First-principles data

Crystal & Space group & System & Method & Remark & Result \\
\hline
MgTa0.714Bi1.286O6 & P42/mnm & random alloy & HSE06 hybrid DFT & - & calculated electronic band gap E$_g$ with SOC included 2.00 eV; calculated E$_g$ bowing factor 1.36 eV \\
BiCuO$_2$ & P2$_1$/m & electron trapped by its own lattice distortion & r2SCAN+rVV10 & no self-trapped carrier was found & trapping energy E$_{trap}$ 0.00 eV \\